When Mo4C3 [R3m] is calculated with PBEsol, the unit cell dimension a is 2.997 Å, the lattice parameter c is 29.70 Å, the theoretical density is 9.057 g/cm^3 and the ⟨dNN⟩ is 2.122 Å.
We ran r2SCAN+D3(BJ) on CuPS₄ [P-1] and found that its unit cell dimension a is 5.536 Å, its b lattice parameter is 7.510 Å, its lattice parameter c is 7.541 Å, its theoretical density is 2.575 g/cm^3, its ⟨dNN⟩ is 2.066 Å and its mean P–neighbor distance (4 nearest neighbors) is 2.038 Å.
When CaNiIn₂ intermetallic [Cmcm] is calculated with r2SCAN, the unit cell dimension a is 4.311 Å, the b lattice parameter is 10.47 Å, the lattice parameter c is 7.552 Å, the theoretical density is 6.397 g/cm^3, the ⟨dNN⟩ is 2.724 Å and the mean Ni–neighbor distance (9 nearest neighbors) is 2.824 Å.
Experimentally, CIN (hexagonal, R3m) at ambient pressure has a = 6.87, c = 6.02 Å. When CIN [R3m] (at 3 gigapascals) is calculated with HSE06+D3, the unit cell dimension a is 6.249 Å, the lattice parameter c is 5.752 Å, the theoretical density is 3.917 g/cm^3, the ⟨dNN⟩ is 1.436 Å, the shortest C nearest-neighbour distance is 1.156 Å and the d_max from C to its first coordination shell is 1.156 Å.